DFT results

- InGa<sub>3</sub>P<sub>4</sub> (R3m, no. 160), -3% biaxial strain in the (0001) plane: HSE calculated bandgap 1.6 eV
- PtAg2NiSi4 (Pm): GGA-PBE enthalpy of formation -0.1 eV per atom
- GaAl<sub>2</sub>As<sub>3</sub> (P3m1, no. 156): GGA-PBEsol (remark: without LO-TO splitting) highest optical phonon frequency at Γ 379 1/cm
- La<sub>2</sub>YAl<sub>3</sub>O<sub>9</sub> (Cmmm, no. 65), +0.8% biaxial strain in the (001) plane: GGA-PBEsol V/N 11 Å^3/atom
- MgSnO2 (Imma), Imma order: r2SCAN+D3(BJ)-ATM calculated bandgap 2.1 eV
- CuV<sub>2</sub>S<sub>4</sub> (Fd-3m, no. 227), at 3 GPa: PET-OMat-S (machine-learned potential) V/N 17 Å^3/atom
- Ba<sub>4</sub>SnZr<sub>5</sub>O<sub>15</sub> (Cmmm, no. 65): GGA-PBE electron effective mass 0.89 m₀
- InGaSe<sub>2</sub> (P3m1, no. 156), +0.75% biaxial strain in the (0001) plane: r2SCAN+D3(BJ) electron effective mass 0.12 m₀
- Zr3Mo2N5 (R-3m), -0.5% biaxial strain in the (0001) plane: PET-MAD-S 1.6 (machine-learned potential) V/N 11 Å^3/atom
- In<sub>2</sub>AlN<sub>3</sub> (R3, no. 146): PET-OMat-S+D3(BJ) (machine-learned potential) V/N 14 Å^3/atom
- CsRbSnF<sub>6</sub> (P3m1, no. 156): PBE0 calculated min. direct gap 8.573 eV
- CdHgBr<sub>2</sub>I<sub>2</sub> (P-4m2, no. 115), +1% uniaxial strain along [110], other dimensions held: PBE+D3(BJ) mean nearest-neighbour (NN) spacing 2.745 Å, minimum first-shell distance around Cd 2.807 Å, longest center-to-vertex distance in the Cd coordination polyhedron 2.807 Å
- ZrS2 (P21/c): optB88-vdW calculated min. direct gap 0.925 eV
- BaPbHf2O6 (P4/mmm), -0.8% biaxial strain in the (001) plane: GGA-PBE V/N 15 Å^3/atom
- Cd<sub>3</sub>SeTe<sub>2</sub> (P3m1, no. 156), +1% uniaxial strain along [0001]: bond-order (force field) strain energy 0.578 meV/atom, uniaxial stress (tension positive) 0.573 GPa
- In6Se5S, sheet: PBE0@PBE (remark: doubtful) ionization potential (IP) 6.9 eV
- Ta2O5 (Cmmm): GGA-PBEsol a 3.839 Å, length of lattice vector b 13.01 Å, lattice parameter c 3.860 Å, density 7.613 g/cm³, mean nearest-neighbour (NN) spacing 1.933 Å; vs lab value: Ta2O5 (rhombic): density 8.2 g/cm³
- In<sub>3</sub>PSb<sub>2</sub> (I-4m2, no. 119): PET-MAD-S 1.6 (machine-learned potential) V/N 32 Å^3/atom
- SnSiO4 (Cmmm), +0.5% biaxial strain in the (010) plane: GGA-PBEsol (remark: without LO-TO splitting) highest optical phonon frequency at Γ 816 1/cm
- HfSn<sub>2</sub>GeO<sub>8</sub> (Cmm2, no. 35), +3% uniaxial strain along [100]: DFT-LDA V/N 12 Å^3/atom
- Ru<sub>6</sub>CN<sub>2</sub> (P312, no. 149): DFT-LDA V/N 11 Å^3/atom
- InAlPAs (R3m, no. 160), -1.5% biaxial strain in the (0001) plane, other dimensions held: GFN1-xTB (tight binding) (remark: without LO-TO splitting) highest optical phonon frequency at Γ 419 1/cm
- NbWS<sub>3</sub>Te (P3m1, no. 156), +0.8% biaxial strain in the (0001) plane: DFT-LDA average DOS within approximately ±0.2 eV of the Fermi level 0.467 states/eV per atom
- AlInZr<sub>2</sub>N<sub>4</sub> (Cmmm, no. 65): GGA-PBEsol V/N 11 Å^3/atom